LiOH [P4/nmm], -0.75% uniaxial strain along [100] by PBE+D3(BJ) → strain energy per atom 0.161 meV atom⁻¹, uniaxial stress (tension positive) -0.524 GPa
Zr₂HfO₆ [#5], uniaxial [001] strain of -3% by PBE → average electron effective mass 0.65 m_e